HfO0.744S1.256 (P-3m1, trigonal), random mixed crystal | r2SCAN+rVV10 | formation energy: -2.42 eV per atom
Ga0.511In0.489As (F-43m, cubic), random mixed crystal | r2SCAN+rVV10 | formation energy: -0.38 eV per atom